First-principles data

HSE gives an O vacancy near the interface in HfO2/SiO2/Si(001) (0.2 Å into the Si from interface 4, the lower (001) face of Si against SiO2, at a site bonded to 2 Si) (remark: one site in one model; one charge is only metastable; this method missed its lab check) a vertical level above valence band of Si (charge -2 to -1) of 0.83 eV, a relaxation energy after the vertical transition (charge -2 to -1) of 0.48 eV and a mass-weighted displacement ΔQ between the charge states (-1/-2) of 3.5 amu^½ Å.
HSE gives a Si dangling bond (backed by three Si, a centre of the Pb family) near the interface of Si(001)/SiO2 interface, model 3 (0.9 Å into the Si from interface 1) (remark: one site in one model; one charge is only metastable; this method failed its lab check) a vertical level above valence band of Si (charge +1 to 0) of 0.28 eV, a relaxation energy after the vertical transition (charge +1 to 0) of 0.29 eV and a mass-weighted displacement ΔQ between the charge states (+1/0) of 2.4 amu^½ Å.
HSE gives near-interfacial oxygen vacancy in the HfO2/Si(001) system (3.8 Å into the amorphous HfO2 from interface 1, the upper (001) face of Si against HfO2, at a site bonded to 4 Hf) (remark: one site in one model; one charge is only metastable; not converged with the cell's size; a lower structure may be missing; this method missed its lab check; includes rebonding) a vertical level above valence band of Si (charge +1 to +2) of 0.57 eV, a relaxation energy after the vertical transition (charge +1 to +2) of 1.45 eV and a mass-weighted displacement ΔQ between the charge states (+2/+1) of 6.0 amu^½ Å.
HSE gives near-interface trivalent silicon (two Si back bonds, one O back bond), Al2O3 on Si(001) (0.6 Å into the Si from interface 1, the upper (001) face of Si against Al2O3) (remark: one site in one model; this method failed its lab check; includes rebonding) a vertical level above valence band of Si (charge 0 to +1) of 0.03 eV, a relaxation energy after the vertical transition (charge 0 to +1) of 0.55 eV and a mass-weighted displacement ΔQ between the charge states (+1/0) of 11.3 amu^½ Å.
HSE predicts that interstitial H near the Si(001)/Si4O5N2 interface (1.3 Å into the Si from interface 1, bonded to 1 Si at charge +1, bonded to 1 Si at charge -1) (remark: one site in one model; one charge is only metastable; includes a wider rearrangement of the stack; a lower state of another sort isn't counted; its depth differs with its charge; this method missed its lab check; includes rebonding) has a vertical level above valence band of Si (charge 0 to +1) of 0.49 eV, a relaxation energy after the vertical transition (charge 0 to +1) of 0.77 eV and a mass-weighted displacement ΔQ between the charge states (+1/0) of 13.5 amu^½ Å.
HSE predicts that near-interfacial nitrogen vacancy in the Si3N4/Si(001) system (0.3 Å into the amorphous Si3N4 from interface 1, at a site bonded to 3 Si) (remark: one site in one model; the carrier is trapped on other atoms nearby; the defect moves or rebonds away from this site; not converged with the cell's size; this method missed its lab check) has a vertical level above valence band of Si (charge 0 to -1) of 0.92 eV, a relaxation energy after the vertical transition (charge 0 to -1) of 0.47 eV and a mass-weighted displacement ΔQ between the charge states (0/-1) of 3.3 amu^½ Å.
HSE predicts that interstitial H near the interfaces of Hf0.5Zr0.5O2 on an interfacial SiO2 layer on Si(001) (6.5 Å into the Si from interface 1, the upper (001) face of Si against SiO2, bonded to 2 Si at charge +1, bonded to 1 Si at charge -1) (remark: one site in one model; a metastable level; its depth differs with its charge; this method missed its lab check; includes rebonding) has a vertical level above valence band of Si (charge +1 to 0) of 1.12 eV, a relaxation energy after the vertical transition (charge +1 to 0) of 0.22 eV, a vertical level above valence band of Si (charge 0 to +1) of 0.81 eV, a relaxation energy after the vertical transition (charge 0 to +1) of 0.10 eV and a mass-weighted displacement ΔQ between the charge states (+1/0) of 5.4 amu^½ Å.
HSE gives a silicon dangling bond with three silicon back bonds near the interface of Al2O3 on SiO2/Si(001) (0.5 Å into the Si from interface 1, the upper (001) face of Si against SiO2) (remark: one site in one model; this method failed its lab check) a vertical level above valence band of Si (charge 0 to -1) of 1.09 eV, a relaxation energy after the vertical transition (charge 0 to -1) of 0.30 eV, a vertical level above valence band of Si (charge -1 to 0) of 0.40 eV, a relaxation energy after the vertical transition (charge -1 to 0) of 0.39 eV and a mass-weighted displacement ΔQ between the charge states (0/-1) of 3.0 amu^½ Å.